bismuth telluroiodide (P3m1, no. 156); rev-vdW-DF2; volume: 38.3 A^3/atom
Cr2N (P-31m); HSE06+D3; theoretical electronic band gap: 0.00 eV; vs experiment: band gap 0 eV (metallic, no gap)